Simulation summary

Task: estimate the HSE06 result for interstitial H near the interface of nitrided SiO2 on Si0.75Ge0.25(110) strained to Si (distance to interface 1 = 0.5 Å, in a-SiO2, CN(N) = 1 at q = +1, CN(Si) = 1 at q = -1) (remark: one site in one model; one charge is only metastable; the H stays a proton, with its electrons on the stack's own atoms; this method missed its lab check).
Answer: +1/0 CTL relative to the Si0.75Ge0.25 VBM 1.40 eV, Ec − E(+1/0), Si0.75Ge0.25 -0.50 eV, (+1/0) charge transition level above the VBM of amorphous SiO2 5.18 eV and trap level (+1/0) below EC of a-SiO2 2.30 eV